Calculated properties

Ba3Ge5(221) (Cmcm, no. 63) by DFT-r2SCAN → surface formation energy 0.6 J/m²
NiPdTe(210) (Pnma, no. 62), no spin by DFT-PBEsol → surface formation energy 0.9 J/m²
CuGa8(BF4)7F4(-111) (P1, no. 1) by DFT-r2SCAN (remark: perhaps lowered by a distortion) → surface formation energy 0.1 J/m²
RbAlSiO4(100) (Pnma, no. 62) by DFT-r2SCAN → surface formation energy 1.1 J/m²
LaNi4B(11-22) (P6/mmm, no. 191), no spin by DFT-r2SCAN → surface formation energy 1.7 J/m²
RuGa2(001) (Fddd, no. 70) by DFT-r2SCAN → surface formation energy 1.8 J/m²
antiperovskite Sc3InC (Pm-3m), (100) surface by r2SCAN+rVV10 → surface formation energy 1.8 J/m²
LuFe2Si2(105) (I4/mmm, no. 139) by DFT-r2SCAN → surface formation energy 1.9 J/m²
La2GaN(130) (Cmcm, no. 63) by DFT-r2SCAN → surface formation energy 0.8 J/m²
Pb16Zn4Ti4Nb7AsO48(110) (Cm, no. 8) by DFT-r2SCAN (remark: may be polar) → surface formation energy 1.0 J/m²
Hf6Pd7Al16(331) (Fm-3m, no. 225) by DFT-r2SCAN → surface formation energy 1.8 J/m²
tin(II) bromide iodide(201) (Pnma, no. 62) by r2SCAN+rVV10 → surface formation energy 0.2 J/m²